First-principles data

LDA predicts that Ge5C3 (P-43m) (on the lattice of Si5C3) has a bulk modulus of 235 GPa.
PBEsol gives AlB2-type chromium diboride a lattice constant a of 2.961 Å, a lattice constant c of 2.915 Å, a density of 5.524 g/cm³ and a mean distance to the nearest neighbour of 1.888 Å. In experiments on CrB2 (P6/mmm), a = 2.969, c = 3.066 Å (θ, AlB2 type) and the density is 5.2 g/cm³ (ceramic, bulk density).